Simulation summary

O_i defect in amorphous In-Zn oxide, cation ratio In:Zn = 1:1, at a site where it rests at charge 0 as a peroxide ion, with O bonded to Zn at 1.96 Å, Zn at 2.09 Å, and O bonded to Zn at 2.06 Å, In at 2.13 Å | HSE06 (remark: a learned potential made the glass; not checked against measurements, and a related check on crystals missed; a single hole may be bound too weakly; one site in one model) | charge-state transition level (0/-1) under the CBM -0.07 eV | charge-state transition level (-1/-2) under the CBM 1.04 eV | charge-state transition level (0/-1) referenced to the VBM 1.94 eV | charge-state transition level (-1/-2) referenced to the VBM 0.83 eV
self-trapped holes (a peroxide at charge +2) in amorphous Ga-Zn oxide (Ga:Zn = 1:1), on atoms within a few Å of an O site at the top of the valence band, originally bonded to Ga at 1.85 Å, Zn at 1.92 Å, Zn at 2.04 Å | r²SCAN (remark: a learned potential made the glass; not checked against measurements, and a related check on crystals missed; a single hole may be bound too weakly; one site in one model; a lower form of another sort isn't counted) | charge-state transition level (+2/+1) under the CBM 1.70 eV | charge-state transition level (+2/+1) referenced to the VBM 0.19 eV
an O vacancy holding one H in amorphous In-Sn oxide (In:Sn = 9:1), mean over sites | HSE06 (relaxed in HSE06) (remark: a learned potential made the glass; not checked against measurements; the RPA puts such levels lower in energy; some of its traps are shallow in r2SCAN, and may ionise in a larger cell; leaves out sites that trap nothing; at some sites another trap is over 1 eV lower) | charge-state transition level (+1/-1) under the CBM -1.55 eV | E$_{c}$ − E(+1/-1), both charge states taken after any downhill hop -1.59 eV
substitutional N on the O site in amorphous In-Zn-O (In:Zn = 5:1), mean over sites | HSE06 (remark: a learned potential made the glass; not checked against measurements, and a related check on crystals missed; a single hole may be bound too weakly) | charge-state transition level (+1/0) under the CBM 0.07 eV | charge-state transition level (0/-1) under the CBM 0.22 eV
H_i defect in amorphous In-W oxide, cation ratio In:W = 5:1, 165-atom sample no. 1 | r²SCAN (remark: a learned potential made the glass; not checked against measurements; the RPA puts such levels lower in energy) | E$_{c}$ − E(+1/-1) between the ground-state sites of the two charge states (q = -1: hydride only) -0.85 eV | depth of the thermodynamic transition level ε(+1/-1) below the CBM, using the most stable site for each charge -0.34 eV
V_O defect in amorphous InGaZnO$_{4}$ with a low density of 5.24 g/cm³, 168-atom sample no. 6 | HSE06 (relaxed in HSE06) (remark: a learned potential made the glass; not checked against measurements; the RPA puts such levels lower in energy) | depth of the thermodynamic transition level ε(+2/0) below the CBM, using the most stable site for each charge 0.14 eV
V_O defect in amorphous In-Ga-Zn oxide, In/Ga/Zn = 2/3/1, mean over sites | HISS (remark: a learned potential made the glass; not checked against measurements; some of its traps are shallow in r2SCAN, and may ionise in a larger cell) | charge-state transition level (+2/0) under the CBM 0.23 eV | E$_{c}$ − E(+2/0), both charge states taken after any downhill hop 0.11 eV
interstitial O in amorphous In-Ga-Zn oxide (In:Ga:Zn = 1:1:2), at a site where it rests at charge 0 as a peroxide ion, with O bonded to Ga at 1.93 Å, Zn at 2.04 Å, and O bonded to Ga at 1.89 Å, Zn at 1.97 Å | HSE06 (relaxed in HSE06) (remark: a learned potential made the glass; not checked against measurements, and a related check on crystals missed; one site in one model) | charge-state transition level (-1/-2) under the CBM 1.59 eV | charge-state transition level (-1/-2) referenced to the VBM 0.87 eV